Computed values

Task: estimate the r²SCAN+D3(BJ)-ATM result for the (100) surface plane of potassium cadmium fluoride (KCd2F5) [#71] (8.7 Å slab).
Answer: ionisation energy 7.16 eV